Task: estimate the DFT-r2SCAN result for Zr6CoTl2 (P-62m).
Answer: density 8.62 g/cm³, energy above competing phases 12 meV/atom, cohesive energy 4.98 eV/atom and states at Fermi level 0.80 per eV per atom

Task: estimate the DFT-r2SCAN result for tetragonal EuAuGa3 (I4mm).
Answer: computed band gap 0.00 eV

Task: estimate the rev-vdW-DF2 result for rhombohedral antimony selenoiodide (R-3m).
Answer: net moment 0.00 μB per atom

Q: What does DFT-r2SCAN give for tetragonal LaBiO2Te (I4mm)?
A: The electronic permittivity by r2SCAN is 9.16.

Task: estimate the r2SCAN+rVV10 result for Ti2AsTe2 (P-3m1).
Answer: volume 23.3 Å³ per atom

Q: What does DFT-r2SCAN give for tetragonal Gd2Pd2Bi (P4/mbm)?
A: The net moment is 0.00 μB per atom.

Q: What does r2SCAN+U+rVV10 give for orthorhombic MnTaBr6 (Pnnm) (remark: the magnetic order is undecided)?
A: The net moment is 0.50 μB per atom.

Q: What does DFT-r2SCAN give for tetragonal Ni4BP (P4/mmm)?
A: The computed band gap is 0.00 eV.

Q: What does DFT-r2SCAN give for monoclinic Gd2Ir11B7 (Pm)?
A: The net moment is 0.71 μB per atom.

Task: estimate the DFT-HSE06 result for cubic rubidium fluorosilicate.
Answer: net moment 0.00 μB per atom

Task: estimate the DFT-PBE result for rhombohedral KCrSe2 (R-3m).
Answer: density 4.33 g/cm³, energy above competing phases -29 meV/atom and cohesive energy 3.39 eV/atom

Task: estimate the r2SCAN with spin-orbit coupling in second variation result for cubic Ba2MnPoO6 (Fm-3m).
Answer: orbital moment of the most magnetic atom in r2SCAN -0.021 μB

Task: estimate the DFT-r2SCAN result for cubic NiRhCuSn (F-43m).
Answer: net moment 0.04 μB per atom

Task: estimate the r2SCAN+U result for triclinic Mn2VMoO6 (P1).
Answer: energy of formation -2.13 eV per atom

Task: estimate the DFT-r2SCAN result for orthorhombic NbMnB (Cmcm).
Answer: density 7.10 g/cm³, energy above competing phases 82 meV/atom, cohesive energy 5.77 eV/atom and states at Fermi level 0.51 per eV per atom

Task: estimate the DFT-r2SCAN result for orthorhombic HfNiB2 (Pnma).
Answer: density 10.59 g/cm³, energy above competing phases 66 meV/atom, cohesive energy 6.63 eV/atom and states at Fermi level 0.44 per eV per atom